Computed values

* surface-bound Mo(NH3)I2 on (001)-oriented, Mo/N-terminated beta-phase Mo2N: rev-vdW-DF2 (remark: some starts fell apart, so it may be short-lived) d_min(Mo–N), adsorbate Mo to surface N 2.11 Å, shortest bond from adsorbate Mo to surface Mo 2.25 Å, d_min(I–Mo), adsorbate I to surface Mo 2.88 Å, Mo-I bond length of the adsorbed species 2.88 Å, Mo-N bond length of the adsorbed species 2.29 Å, N-H bond length of the adsorbed species 1.03 Å